Calculated properties

## MAX-phase V2CGe, at 9 GPa
r2SCAN results
ρ(300 K): 23.5 μΩ-cm
measured: V2CGe (P63/mmc) at ambient pressure: resistivity = 36 μΩ cm (300 K)

## rhombohedral TaLaBa2O6 in No. 148, -1% biaxial strain in the (0001) plane
r2SCAN results
remark: without LO-TO splitting
top zone-centre optical mode: 796 cm-1